With AM05, we obtain for B31 NiSi an electronic density of states near the Fermi level (within about 0.2 eV) of 0.263 states/eV per atom.

With DFT (LDA), we obtain for trigonal Zr2HfS2Se4 in No. 156 a calculated energy band gap of 0.23 eV.

With DFT-HSE06, we obtain for cubic TiPdCuIn in No. 216 an electronic density of states near the Fermi level (within about 0.2 eV) of 0.346 states/eV per atom, a mean Fermi speed of 4.368 10⁵ m/s, a polycrystalline shear modulus in the Voigt-Reuss-Hill approximation of 40.81 GPa, a Young's modulus (Voigt–Reuss–Hill average) of 111.8 GPa, an elastic stiffness constant C11 of 160.9 GPa and an elastic stiffness constant C12 of 133.9 GPa.

With DFT (LDA), we obtain for TaNbCo3Ag in R3m a formation energy per atom of 0.08 eV/atom.